Crystal  Space group  Case  Theory  Result
calcite-type ScBO3  R-3c  gap: G0W0  the Bethe-Salpeter equation (on r2SCAN's bands)  S1 exciton binding energy (BSE) 1.054 eV; E(first bright exciton) − E(S1) 0.000 meV; E(first non-dark singlet) − E(S1) 0.000 meV; total oscillator strength per unit volume of the lowest-energy bright exciton 0.62 per nm³; polarization-maximized oscillator strength of the lowest bright excitonic transition 1.9 per nm³; energy of the lowest singlet exciton relative to the lowest triplet 57.4 meV
orthorhombic Sc₂TiO₅  #36  -  the Bethe-Salpeter equation (on r2SCAN's bands)  S1 exciton binding energy (BSE) 0.959 eV; E(first non-dark singlet) − E(S1) 3 meV; energy of the lowest singlet exciton relative to the lowest triplet 186.9 meV
orthorhombic SrS₃  #41  -  the Bethe-Salpeter equation (on r2SCAN's bands)  S1 exciton binding energy (BSE) 0.352 eV; E(first non-dark singlet) − E(S1) 0.000 meV; energy of the lowest singlet exciton relative to the lowest triplet 379.8 meV
monoclinic AgGa(SeO₄)₂  #12  -  the Bethe-Salpeter equation (on r2SCAN's bands)  S1 exciton binding energy (BSE) 0.512 eV; E(first non-dark singlet) − E(S1) 501 meV
cryolite-type Na₃InF₆  -  gap: G0W0  the Bethe-Salpeter equation (on r2SCAN's bands)  S1 exciton binding energy (BSE) 2.170 eV; E(first bright exciton) − E(S1) 274 meV; E(first non-dark singlet) − E(S1) 274 meV; total oscillator strength per unit volume of the lowest-energy bright exciton 0.81 per nm³; polarization-maximized oscillator strength of the lowest bright excitonic transition 2.4 per nm³; energy of the lowest singlet exciton relative to the lowest triplet 503.8 meV